| formula | system | theory | remark | b(⁹¹Zr) (axial hf coupling, A∥ = a + 2b) [MHz] |
|---|---|---|---|---|
| m-O2Zr | La–Cl complex (La_Zr–Cl_O), charge +1, spin 1/2, on the O site with 3 Zr at a mean 2.09 Å, about C1 symmetry, nucleus: Zr with 7 O at 2.06 to 2.26 Å, 2.26 Å from the atom with the most spin | PBEsol on HSE06 geometries | this charge is never the stable one; the isotropic part lacks core polarization | 0.14 |